Computed values

formula; space group; case; method; remark; result
Al4SSeSi2; P1; -; PET-OMAD-S (machine-learned potential); -; bulk modulus 61 GPa
CdMgRh8Si2Zn4; I4/mmm; +3% shear strain between [001] and [100]; DFT-PBEsol; -; "density of states within about 0.4 eV of the Fermi level 0.345 states/eV per atom; energy relative to the unstrained cell 4.050 meV/atom; shear stress 3.217 GPa"
Ba2SbAsO6; Cm; -; DFT-r2SCAN; -; calculated smallest direct gap 1.267 eV
AlCrLa2O6; P4/mmm; on the lattice of Ac2CrAlO6; DFT-HSE06; -; calculated band gap 3.5 eV
Ge2NiPd; P2_1/m; -3.6% uniaxial strain along [001]; DFT-r2SCAN; -; "density of states within about 0.2 eV of the Fermi level 0.296 states/eV per atom; uniaxial stress, positive in tension -4.179 GPa"
MgPd3; Pmmn; -; LAK; -; density of states within about 0.2 eV of the Fermi level 0.583 states/eV per atom
Ag9NiTa2; P4/mmm; -; PBEsol+SOC; doubtful: a missing or small moment may come from starting with too little spin, or none; largest spin moment on one atom 0.000 μB
Rh5Ta3; Cmmm; -1.2% biaxial strain in the (010) plane; mBEEF; -; density of states within about 0.2 eV of the Fermi level 0.710 states/eV per atom
Co2Fe2MnPd; P4mm; -; DFT-r2SCAN; -; "density 8.621 g/cm³; mean distance to the nearest neighbour 2.492 Å; lattice constant a 2.894 Å; lattice constant c 8.988 Å; mean distance from the Co site to its 12 nearest neighbours 2.610 Å"
Hg5Se5TeZn; P3; +1% biaxial strain in the (0001) plane; DFT-HSE06; -; calculated smallest direct gap 0.154 eV
AgNaAl2Te4; I-4; -; DFT-PBEsol; -; "density 4.544 g/cm³; mean distance to the nearest neighbour 2.688 Å; lattice constant a 6.582 Å; lattice constant c 11.73 Å; mean distance from the Na site to its 4 nearest neighbours 2.972 Å"
CGe13; I-4m2; -; PET-OMat-S (machine-learned potential); -; bulk modulus 62 GPa